Simulation summary

wurtzite AlN (space group P63mc), Mo on Al's site, charge +1, spin 1, about C3v symmetry, nucleus: N with 3 Al at 1.90 to 1.92 Å and 1 Mo at 1.96 Å, 1.96 Å from the atom with the most spin, mean of 3 alike / PBEsol on HSE06 geometries / ¹⁴N isotropic hyperfine coupling constant: -1.75 MHz / ¹⁴N anisotropic hyperfine constant b (A∥ = a + 2b): 1.32 MHz / ¹⁴N nuclear quadrupole coupling constant: -0.44 MHz / atomic spin population (Voronoi partitioning): 0.083 electrons